r2SCAN run on hafnium niobium oxide Hf3NbO8 (space group Pm-3m), +1.5% biaxial strain parallel to (001) (remark: doubtful: the average over energy may be far from the value at the Fermi level itself, and can even change the other way) finished: density of states within about 0.4 eV of the Fermi level = 0.334 states/eV per atom
PBE run on Pt6TeSe5 (space group R32) finished: density of states within about 0.4 eV of the Fermi level = 0.531 states/eV per atom
PBE+D3(BJ) run on WNbS3Te (space group Pm), +1% biaxial strain parallel to (001) (remark: doubtful) finished: density of states within about 0.4 eV of the Fermi level = 0.478 states/eV per atom
LDA run on AlB7As8 (space group Imm2) (remark: doubtful) finished: density of states within about 0.4 eV of the Fermi level = 0.057 states/eV per atom
PBEsol run on rhenium molybdenum oxide Re3MoO12 (space group P4mm), lattice fixed to that of W3MoO12 finished: density of states within about 0.4 eV of the Fermi level = 0.225 states/eV per atom
vdW-DF-C09 run on ordered TiS0.5Se1.5 (space group P-3m1), P-3m1 configuration, 25% heteroatomic pairs finished: density of states within about 0.4 eV of the Fermi level = 0.300 states/eV per atom, energy relative to the P3m1 order = 0.108 meV/atom
PBEsol run on intermetallic NbW (space group Cmmm) finished: density of states within about 0.4 eV of the Fermi level = 0.695 states/eV per atom
PBEsol run on Ni3O4 spinel, applied [001]–[110] shear of +2.4% finished: density of states within about 0.4 eV of the Fermi level = 0.632 states/eV per atom, energy relative to the unstrained cell = 1.083 meV/atom, shear stress = 1.587 GPa